Computed values

Q: What does r2SCANh give for cubic Na$_{2}$Sn$_{2}$Se$_{3}$ (I2$_{1}$3)?
A: The calculated band-gap energy is 1.62 eV.

Q: What does r2SCAN+rVV10 give for monoclinic YAgTe$_{2}$ (Cm)?
A: The calculated band-gap energy is 0.47 eV.

Task: estimate the r2SCAN+rVV10 result for rhombohedral Ag$_{4}$Sn$_{3}$Se$_{8}$ (R$\bar{3}$m).
Answer: calculated band-gap energy 0.00 eV

Task: estimate the HSE result for rhombohedral AgIrF$_{6}$ (R$\bar{3}$).
Answer: calculated band-gap energy 1.37 eV